Computed values

DFT-LDA gives WMoS₂Se₂ (space group Pm, no. 6) (remark: doubtful) a me* of 0.58 mₑ.
GGA-PBE predicts that Hf₂ZrTiO₈ (space group R3m, no. 160) (at 2 GPa) has a me* of 2.58 mₑ.
GGA-PBEsol predicts that NaNbSe₂ (space group P6₃/mmc, no. 194) (-2.4% biaxial strain in the (0001) plane) has a me* of 0.45 mₑ.
r²SCAN predicts that YSc₂InN₄ (space group R3m, no. 160) (-3.6% biaxial strain in the (0001) plane, other dimensions held) has a me* of 0.40 mₑ.
r²SCAN predicts that Lu₄Ti₃O₁₂ (space group R3̄, no. 148) (at 8 GPa) has a me* of 1.40 mₑ.
GLLB-SC predicts that MgCd2ZnSe4 (space group I-4) (+2.4% biaxial strain in the (001) plane) has a me* of 0.14 mₑ.
GGA-PBEsol gives Li2TaSbO6 (space group R3) a me* of 0.70 mₑ.
PBE+U gives SrAl₂TiO₆ (space group P4/mmm, no. 123) (on the lattice of SrAl2ZrO6) a me* of 1.00 mₑ.